Within r2SCAN, GaAlBi (space group P21/m) is found to have a mean Bader basin volume (Ga) of 22.5 Å³, a mean Bader basin volume (Al) of 14.7 Å³ and a mean Bader basin volume (Bi) of 32.9 Å³. Within r2SCAN, intermetallic Ni$_2$CuZn (space group P4/mmm) is found to have a mean Bader basin volume (Ni) of 11.5 Å³, a mean Bader basin volume (Cu) of 11.0 Å³ and a mean Bader basin volume (Zn) of 10.8 Å³. Ca2IrAuC (space group P4/mmm) was studied in r2SCAN, where its mean Bader basin volume (Ca) equals 13.3 Å³, its mean Bader basin volume (Ir) equals 26.6 Å³, its mean Bader basin volume (Au) equals 33.5 Å³ and its mean Bader basin volume (C) equals 13.3 Å³. intermetallic BaPd$_4$Au$_8$ (space group I4/mmm) was studied in r2SCAN, where its mean Bader basin volume (Ba) equals 22.6 Å³, its mean Bader basin volume (Pd) equals 15.9 Å³ and its mean Bader basin volume (Au) equals 19.6 Å³. Ba2MgAu4Al3 (space group P-4m2) was studied in r2SCAN, where its mean Bader basin volume (Ba) equals 25.8 Å³, its mean Bader basin volume (Mg) equals 7.5 Å³, its mean Bader basin volume (Au) equals 34.5 Å³ and its mean Bader basin volume (Al) equals 11.9 Å³. Within r2SCAN+rVV10, C$_6$H$_8$Cu$_2$I$_2$N$_2$ (space group P$\bar{1}$) is found to have a mean Bader basin volume (N) of 12.7 Å³, a mean Bader basin volume (H) of 5.9 Å³, a mean Bader basin volume (Cu) of 14.5 Å³, a mean Bader basin volume (C) of 9.8 Å³ and a mean Bader basin volume (I) of 42.9 Å³. Within r2SCAN, B2 AgMg is found to have a mean Bader basin volume (Mg) of 6.3 Å³ and a mean Bader basin volume (Ag) of 29.8 Å³. RhPt2Ga2 (space group P-3m1) was studied in r2SCAN, where its mean Bader basin volume (Rh) equals 16.6 Å³, its mean Bader basin volume (Pt) equals 20.0 Å³ and its mean Bader basin volume (Ga) equals 10.2 Å³. Within r2SCAN+rVV10, the cesium rhodium iridium antimonide CsRhIrSb$_2$ (space group I$\bar{4}$m2) is found to have a mean Bader basin volume (Cs) of 35.2 Å³, a mean Bader basin volume (Rh) of 19.8 Å³, a mean Bader basin volume (Ir) of 23.4 Å³ and a mean Bader basin volume (Sb) of 29.0 Å³. intermetallic La$_2$Mg$_4$RhPt (space group Amm2) was studied in r2SCAN, where its mean Bader basin volume (La) equals 26.2 Å³, its mean Bader basin volume (Mg) equals 12.1 Å³, its mean Bader basin volume (Rh) equals 42.5 Å³ and its mean Bader basin volume (Pt) equals 42.6 Å³. Within r2SCAN+rVV10, C$_{12}$H$_{14}$BrCuN$_2$ (space group P$\bar{1}$) is found to have a mean Bader basin volume (N) of 12.2 Å³, a mean Bader basin volume (H) of 6.3 Å³, a mean Bader basin volume (Cu) of 15.9 Å³, a mean Bader basin volume (C) of 10.3 Å³ and a mean Bader basin volume (Br) of 38.9 Å³. Within r2SCAN, Pt2Cu3Ga (space group C2/c) is found to have a mean Bader basin volume (Pt) of 18.0 Å³, a mean Bader basin volume (Cu) of 10.8 Å³ and a mean Bader basin volume (Ga) of 11.2 Å³.